First-principles data

Compound	Space group	Theory	Result
barium lead selenide (BaPb$_2$Se$_3$)	Immm, #71	r²SCAN+rVV10	average Ba Bader charge 1.42 e; average Pb Bader charge 0.95 e; average Se Bader charge -1.11 e
Gd-Cu-Al compound GdCu$_4$Al$_8$	I4/mmm, #139	r²SCAN	average Gd Bader charge 1.28 e; average Cu Bader charge -1.46 e; average Al Bader charge 0.57 e
C$_{20}$H$_{32}$CdN$_4$O$_6$S$_2$	P$\bar{1}$, #2	r²SCAN+rVV10	average N Bader charge -1.13 e; average H Bader charge 0.09 e; average Cd Bader charge 1.27 e; average C Bader charge 0.10 e; average O Bader charge -1.41 e; average S Bader charge 3.41 e
calcium silver titanium fluoride (CaAg$_2$TiF$_8$)	P2/m, #10	r²SCAN	average Ag Bader charge 0.82 e; average Ca Bader charge 1.70 e; average Ti Bader charge 2.53 e; average F Bader charge -0.73 e
Zr-Zn-Ga compound Zr$_4$ZnGa	P4/mcc, #124	r²SCAN	average Zr Bader charge 0.71 e; average Zn Bader charge -1.31 e; average Ga Bader charge -1.46 e
Ca$_6$As$_2$PBr$_3$	C2/m, #12	r²SCAN+rVV10	average Ca Bader charge 1.46 e; average As Bader charge -2.01 e; average P Bader charge -2.05 e; average Br Bader charge -0.89 e
La$_5$Ge$_3$S	P6$_3$/mcm, #193	r²SCAN	average La Bader charge 1.41 e; average Ge Bader charge -1.88 e; average S Bader charge -1.39 e
Ca2RhPtP2	Pmc21	r²SCAN	average Ca Bader charge 1.43 e; average Rh Bader charge -0.60 e; average Pt Bader charge -0.89 e; average P Bader charge -0.69 e
Mg-Sn-Bi compound Mg$_4$Sn$_2$Bi	P2$_1$/m, #11	r²SCAN	average Mg Bader charge 1.40 e; average Sn Bader charge -2.12 e; average Bi Bader charge -1.36 e
lutetium ruthenium oxide (Lu$_5$Ru$_2$O$_{12}$)	C2/m, #12	r²SCAN	average Lu Bader charge 2.22 e; average Ru Bader charge 1.90 e; average O Bader charge -1.24 e
La-Ag-Al compound LaAg$_3$Al$_2$	P6/mmm, #191	r²SCAN	average La Bader charge 1.45 e; average Ag Bader charge -1.10 e; average Al Bader charge 0.93 e
SrZn(CN2)2	Cmcm	r²SCAN	average Sr Bader charge 1.64 e; average Zn Bader charge 1.25 e; average C Bader charge 1.77 e; average N Bader charge -1.61 e
monoclinic Rb2TlAgCl6	P2_1/c, No. 14	r²SCAN+rVV10	average Rb Bader charge 0.88 e; average Tl Bader charge 1.33 e; average Ag Bader charge 0.69 e; average Cl Bader charge -0.63 e
Pr-Pt compound Pr$_3$Pt$_2$	R$\bar{3}$, #148	r²SCAN	average Pr Bader charge 1.29 e; average Pt Bader charge -1.93 e
rubidium lithium bismuth antimonide (Rb$_2$Li$_4$BiSb)	Pmm2, #25	r²SCAN+rVV10	average Rb Bader charge 0.71 e; average Li Bader charge 0.85 e; average Bi Bader charge -2.39 e; average Sb Bader charge -2.44 e
yttrium iridium copper silicide (YIrCuSi$_2$)	I$\bar{4}$m2, #119	r²SCAN	average Y Bader charge 1.75 e; average Ir Bader charge -1.93 e; average Cu Bader charge -0.14 e; average Si Bader charge 0.16 e
rubidium magnesium plutonium selenide (Rb$_2$MgPu$_2$Se$_6$)	C2/m, #12	r²SCAN+rVV10	average Rb Bader charge 0.81 e; average Mg Bader charge 1.69 e; average Pu Bader charge 1.84 e; average Se Bader charge -1.17 e
Ca2PtGeSi2	Fmmm	r²SCAN	average Ca Bader charge 1.44 e; average Pt Bader charge -1.80 e; average Ge Bader charge -0.72 e; average Si Bader charge -0.18 e
Ba3Tm2ReO9	P-3m1	r²SCAN	average Ba Bader charge 1.58 e; average Tm Bader charge 2.14 e; average Re Bader charge 2.85 e; average O Bader charge -1.32 e
Ca-Au-Ga compound Ca$_2$Au$_3$Ga	Fmmm, #69	r²SCAN	average Ca Bader charge 1.44 e; average Au Bader charge -0.99 e; average Ga Bader charge 0.07 e
C$_{15}$H$_{13}$ClN$_2$O$_3$	P$\bar{1}$, #2	r²SCAN+rVV10	average C Bader charge 0.25 e; average H Bader charge 0.26 e; average O Bader charge -1.24 e; average N Bader charge -1.32 e; average Cl Bader charge -0.77 e
Fe2P5O16	P2/c	r²SCAN+U	average Fe Bader charge 2.11 e; average P Bader charge 3.89 e; average O Bader charge -1.48 e
cubic quadruple perovskite CdMn$_7$O$_{12}$	-	r²SCAN+U	average Cd Bader charge 1.39 e; average Mn Bader charge 1.85 e; average O Bader charge -1.20 e
potassium silver carbonate	Ibca, #73	r²SCAN	average K Bader charge 0.88 e; average Ag Bader charge 0.57 e; average C Bader charge 2.33 e; average O Bader charge -1.26 e